Calculated properties

Task: estimate the HSE06 on r2SCAN geometries result for an In atom (neighbours O at 2.08, 2.12, 2.14, 2.15 and 2.22 Å; nearest metal Zn at 3.27 Å; 2.44 Å from the defect) at an O vacancy (charge +2; the missing O was bonded to 3 In; nearest metals In at 2.4 Å, In at 2.5 Å, In at 3.0 Å, Zn at 3.1 Å and In at 3.2 Å) in amorphous In-Ga-Zn-O (In:Ga:Zn = 3:1:1) (remark: such values missed their lab check, which had only other elements; a learned potential made the glass).
Answer: ¹¹⁵In quadrupolar coupling constant C_Q 284 MHz and quadrupolar asymmetry parameter η_Q 0.62

Q: What does r2SCAN give for an In atom (neighbours O at 2.03, 2.08, 2.14 and 2.51 Å; H at 1.78 Å; nearest metal Zn at 2.94 Å; 1.78 Å from the defect) at an O vacancy holding one H (charge +1; as H on metal; the missing O was bonded to 3 In; nearest metals In at 2.0 Å, In at 2.3 Å, In at 3.4 Å, In at 3.6 Å and In at 3.8 Å) in amorphous In-Zn oxide (In:Zn = 2:1) (remark: such values missed their lab check, which had only other elements; a learned potential made the glass)?
A: The ¹¹⁵In quadrupolar coupling constant C_Q is -207 MHz and the quadrupolar asymmetry parameter η_Q is 0.57.